First-principles data

Compound	Symmetry	Case	Functional	Remark	Result
CdAlAsS	R3m	-	MACE-MPA-0+D3(BJ) (machine-learned potential)	-	elastic constant C44 17.11 GPa; isotropic Poisson ratio (VRH) 0.365; speed of sound (longitudinal, polycrystalline) 4.626 km s⁻¹; transverse sound velocity v_t of the polycrystalline aggregate 2.130 km s⁻¹; Debye temperature Θ_D from the average sound velocity 248.3 K
As4SeS3Br4	Cm	-	TASK	-	hole effective mass (harmonic mean over directions) 1.600 mₑ
LiScPtSn	F-43m	-	LDA	-	hole effective mass (harmonic mean over directions) 0.363 mₑ
Rb3CuI2	Immm	+1% biaxial strain in the (001) plane	PBEsol	-	energy relative to the unstrained structure 0.441 meV/atom; average in-plane normal stress (+ tensile, − compressive) 0.166 GPa
SrNiTeO6	P312, #149	-	HISS+SOC	-	average volume per atom 12.9 Å^3/atom
Zn3CdO2SeS	P1, #1	-	mTASK	-	effective mass of electrons 0.19 mₑ
PtPd2Al	Fmmm, #69	-	rMS-RPBEl	-	density of states within about 0.4 eV of the Fermi energy 0.586 states/eV per atom
In3Al2As2Sb3	Imm2, #44	-	HSE06	-	calculated E_g (direct) 0.762 eV
TiMnGa	I4mm, #107	with the lattice vectors of VMnGa	PBEsol	without LO-TO splitting	maximum zone-center phonon frequency (no LO-TO splitting) 353 1/cm
Ta2W4Ti	R-3m, #166	-	HSE06	-	bulk modulus 255 GPa
SrLaO4	Cm	+1.5% biaxial strain in the (100) plane	PBEsol	-	lowest optical phonon frequency at Γ (imaginary shown as negative) 98.97 1/cm
La2AsSe	Pmmn, #59	-	PET-OMAD-S (machine-learned potential)	-	VRH shear modulus G 18.58 GPa; isotropic Young's modulus in the Voigt–Reuss–Hill (VRH) scheme 51.26 GPa; isotropic Poisson ratio (VRH) 0.379; speed of sound (longitudinal, polycrystalline) 3.877 km s⁻¹; transverse sound velocity v_t of the polycrystalline aggregate 1.711 km s⁻¹; Debye temperature Θ_D from the average sound velocity 188.8 K